Computed values

GGA-PBEsol gives ZrTiSi2 (P2_1/m, monoclinic) a minimum first-shell distance around Si of 2.413 angstrom and a largest Si–ligand distance in the first coordination shell of 2.839 angstrom.
GGA-PBEsol gives GeSi2 (C2/m) a minimum first-shell distance around Si of 2.350 angstrom and a largest Si–ligand distance in the first coordination shell of 2.409 angstrom.
GGA-PBE gives GeSiCSn (Cm) a minimum first-shell distance around Si of 1.923 angstrom and a largest Si–ligand distance in the first coordination shell of 2.050 angstrom.
GGA-PBEsol gives WMoSi4 (P2, monoclinic) a minimum first-shell distance around Si of 2.546 angstrom and a largest Si–ligand distance in the first coordination shell of 2.683 angstrom.
r²SCAN predicts that Pt2Ru2GeSi3 (Pm, monoclinic) has a minimum first-shell distance around Si of 2.406 angstrom and a largest Si–ligand distance in the first coordination shell of 2.766 angstrom.
GGA-PBEsol gives ZrTi3Si3Ge (Pm, monoclinic) a minimum first-shell distance around Si of 2.404 angstrom and a largest Si–ligand distance in the first coordination shell of 2.847 angstrom.
GGA-PBEsol gives GeSi2N4 (P2_1/m, monoclinic) a minimum first-shell distance around Si of 1.732 angstrom and a largest Si–ligand distance in the first coordination shell of 1.753 angstrom.
rVV10 predicts that ZnSiSe3 (Cm, monoclinic) has a minimum first-shell distance around Si of 2.314 angstrom and a largest Si–ligand distance in the first coordination shell of 2.535 angstrom.
r²SCAN gives TiPt3Si4 (Pm, monoclinic) a minimum first-shell distance around Si of 2.402 angstrom and a largest Si–ligand distance in the first coordination shell of 2.788 angstrom.
GGA-PBEsol gives ZrTi3Si4 (Pm, monoclinic) a minimum first-shell distance around Si of 2.392 angstrom and a largest Si–ligand distance in the first coordination shell of 2.877 angstrom.
GGA-PBE gives SnSi3S8 (C2) a minimum first-shell distance around Si of 2.136 angstrom and a largest Si–ligand distance in the first coordination shell of 2.170 angstrom.
GGA-PBEsol gives ZrMoPt4Si6 (Pm, monoclinic) a minimum first-shell distance around Si of 2.402 angstrom and a largest Si–ligand distance in the first coordination shell of 2.898 angstrom.
GGA-PBEsol predicts that HfSnSi2O8 (Pm, monoclinic) has a minimum first-shell distance around Si of 1.758 angstrom and a largest Si–ligand distance in the first coordination shell of 1.906 angstrom.
GGA-PBE gives SiO2 (P6322) (-1.2% biaxial strain in the (10-10) plane) (remark: doubtful) a minimum first-shell distance around Si of 1.606 angstrom and an out-of-plane strain ε_⊥ for the (10-10) orientation of 0.264 %.
GGA-PBE gives RuCoNi2Si8 (P2/m) a minimum first-shell distance around Si of 2.299 angstrom and a largest Si–ligand distance in the first coordination shell of 2.960 angstrom.
GGA-PBE predicts that SnCSi2O8 (C2, monoclinic) has a minimum first-shell distance around Si of 1.634 angstrom and a largest Si–ligand distance in the first coordination shell of 1.656 angstrom.
GGA-PBE gives Ge3Si3N8 (Pm) a minimum first-shell distance around Si of 1.744 angstrom and a largest Si–ligand distance in the first coordination shell of 1.786 angstrom.
GGA-PBEsol gives SiGe5N8 (Pm, monoclinic) a minimum first-shell distance around Si of 1.738 angstrom and a largest Si–ligand distance in the first coordination shell of 1.781 angstrom.
GGA-PBEsol gives SiWO5 (I4mm) (remark: doubtful) a minimum first-shell distance around Si of 1.703 angstrom.
GGA-PBE gives FeNiSi2 (P2_1, monoclinic) a minimum first-shell distance around Si of 2.286 angstrom and a largest Si–ligand distance in the first coordination shell of 2.835 angstrom.
GGA-PBEsol gives Ir2PtNiSi4 (Pm, monoclinic) a minimum first-shell distance around Si of 2.354 angstrom and a largest Si–ligand distance in the first coordination shell of 2.800 angstrom.
GGA-PBEsol gives Ti2SiGe (P2_1/m, monoclinic) a minimum first-shell distance around Si of 2.392 angstrom and a largest Si–ligand distance in the first coordination shell of 2.833 angstrom.
GGA-PBEsol predicts that Ni4SiGe3 (Pm, monoclinic) has a minimum first-shell distance around Si of 2.259 angstrom and a largest Si–ligand distance in the first coordination shell of 2.427 angstrom.
GGA-PBEsol gives Sn4SiGe3 (Cm) a minimum first-shell distance around Si of 2.463 angstrom and a largest Si–ligand distance in the first coordination shell of 2.607 angstrom.
GGA-PBEsol gives CoPtPd2Si4 (Pm, monoclinic) a minimum first-shell distance around Si of 2.301 angstrom and a largest Si–ligand distance in the first coordination shell of 2.640 angstrom.
GGA-PBE gives Ni4GeSi3 (Pm, monoclinic) a minimum first-shell distance around Si of 2.281 angstrom and a largest Si–ligand distance in the first coordination shell of 2.741 angstrom.
GGA-PBEsol gives Pt4SiGe3 (Pm, monoclinic) a minimum first-shell distance around Si of 2.401 angstrom and a largest Si–ligand distance in the first coordination shell of 2.619 angstrom.
GGA-PBEsol gives SnGe3Si2N8 (Pm, monoclinic) a minimum first-shell distance around Si of 1.744 angstrom and a largest Si–ligand distance in the first coordination shell of 1.811 angstrom.
GGA-PBE predicts that Si5GeN8 (Pm, monoclinic) has a minimum first-shell distance around Si of 1.725 angstrom and a largest Si–ligand distance in the first coordination shell of 1.767 angstrom.
GGA-PBE predicts that SnGeSi (Cm, monoclinic) has a minimum first-shell distance around Si of 2.363 angstrom and a largest Si–ligand distance in the first coordination shell of 2.627 angstrom.
GGA-PBE gives Pt3Pd2Ni3Si4 (Pm, monoclinic) a minimum first-shell distance around Si of 2.208 angstrom and a largest Si–ligand distance in the first coordination shell of 2.772 angstrom.
GGA-PBEsol predicts that GeSi7 (Cm, monoclinic) has a minimum first-shell distance around Si of 2.344 angstrom and a largest Si–ligand distance in the first coordination shell of 2.398 angstrom.